r2SCAN+U predicts that NiMnP2O7 [C2] has a mean phonon frequency ⟨ω⟩ for Ni atoms of 208 cm⁻¹, a mean phonon frequency ⟨ω⟩ for Mn atoms of 178 cm⁻¹, a mean phonon frequency ⟨ω⟩ for P atoms of 643 cm⁻¹ and a mean phonon frequency ⟨ω⟩ for O atoms of 523 cm⁻¹.
r2SCAN predicts that CdGa4P4S [R3m] has a mean phonon frequency ⟨ω⟩ for Cd atoms of 104 cm⁻¹, a mean phonon frequency ⟨ω⟩ for Ga atoms of 178 cm⁻¹, a mean phonon frequency ⟨ω⟩ for P atoms of 315 cm⁻¹ and a mean phonon frequency ⟨ω⟩ for S atoms of 267 cm⁻¹.
r2SCAN+rVV10 predicts that K4Ru2OCl10 [I4/mmm] has a mean phonon frequency ⟨ω⟩ for K atoms of 101 cm⁻¹, a mean phonon frequency ⟨ω⟩ for Ru atoms of 223 cm⁻¹, a mean phonon frequency ⟨ω⟩ for O atoms of 609 cm⁻¹ and a mean phonon frequency ⟨ω⟩ for Cl atoms of 179 cm⁻¹.
r2SCAN+rVV10 gives SrAs2S4 [P1] a mean phonon frequency ⟨ω⟩ for Sr atoms of 105 cm⁻¹, a mean phonon frequency ⟨ω⟩ for As atoms of 162 cm⁻¹ and a mean phonon frequency ⟨ω⟩ for S atoms of 218 cm⁻¹.
r2SCAN predicts that Er3Au3Sb4 [I-43d] has a mean phonon frequency ⟨ω⟩ for Er atoms of 86 cm⁻¹, a mean phonon frequency ⟨ω⟩ for Au atoms of 90 cm⁻¹ and a mean phonon frequency ⟨ω⟩ for Sb atoms of 123 cm⁻¹.
r2SCAN+rVV10 predicts that Ag5In2Cl12 [C2/m] has a centroid of the phonon DOS of 137 cm⁻¹, a ΘD from the first moment of the phonon DOS of 264 K, a largest gap in the phonon spectrum of 0 cm⁻¹, a vibrational energy at 0 K of 25.6 meV per atom and a gravimetric heat capacity at constant volume (298 K) of 0.379 J g⁻¹ K⁻¹.
r2SCAN gives Fe12CoGe3 [Pm-3m] a mean phonon frequency ⟨ω⟩ for Fe atoms of 207 cm⁻¹, a mean phonon frequency ⟨ω⟩ for Co atoms of 181 cm⁻¹ and a mean phonon frequency ⟨ω⟩ for Ge atoms of 161 cm⁻¹.
r2SCAN+rVV10 gives CuMnIn2Te4 [I-42m] a mean phonon frequency ⟨ω⟩ for Cu atoms of 116 cm⁻¹, a mean phonon frequency ⟨ω⟩ for Mn atoms of 151 cm⁻¹, a mean phonon frequency ⟨ω⟩ for In atoms of 103 cm⁻¹ and a mean phonon frequency ⟨ω⟩ for Te atoms of 95 cm⁻¹.
r2SCAN+rVV10 gives B1 lanthanum antimonide a centroid of the phonon DOS of 104 cm⁻¹, a ΘD from the first moment of the phonon DOS of 200 K, a largest gap in the phonon spectrum of 0 cm⁻¹, a vibrational energy at 0 K of 19.4 meV per atom and a gravimetric heat capacity at constant volume (298 K) of 0.187 J g⁻¹ K⁻¹. In the lab, it shows a Debye temperature of 211 K.
r2SCAN+U+rVV10 predicts that CoO2 [C2/m] has a mean phonon frequency ⟨ω⟩ for Co atoms of 348 cm⁻¹ and a mean phonon frequency ⟨ω⟩ for O atoms of 509 cm⁻¹.
r2SCAN predicts that Ba2MgMoO6 [Fm-3m] has a mean phonon frequency ⟨ω⟩ for Ba atoms of 111 cm⁻¹, a mean phonon frequency ⟨ω⟩ for Mg atoms of 300 cm⁻¹, a mean phonon frequency ⟨ω⟩ for Mo atoms of 273 cm⁻¹ and a mean phonon frequency ⟨ω⟩ for O atoms of 404 cm⁻¹.
r2SCAN gives lithium strontium orthosilicate [P3121] a mean phonon frequency ⟨ω⟩ for Li atoms of 439 cm⁻¹, a mean phonon frequency ⟨ω⟩ for Sr atoms of 144 cm⁻¹, a mean phonon frequency ⟨ω⟩ for Si atoms of 585 cm⁻¹ and a mean phonon frequency ⟨ω⟩ for O atoms of 464 cm⁻¹.